Formula & Symmetry & System & Theory & Result \\
\hline
wurtzite AlN & P63mc & Mg on Al's site next to Sc on Al's site, charge 0, spin 1/2, about Cs symmetry & DFT-HSE06 & net spin on all the Al atoms -0.01 electrons; net spin on all the Mg atoms 0.02 electrons; net spin on all the N atoms 0.99 electrons; net spin on all the Sc atoms 0.01 electrons \\
sapphire (Al2O3) & - & ruthenium interstitial (Ru_i), q = +1, S = 1/2, approximately C_i symmetry & DD-PBE0 on HSE06 geometries & net spin on all the Al atoms -0.01 electrons; net spin on all the O atoms 0.23 electrons; net spin on all the Ru atoms 0.78 electrons \\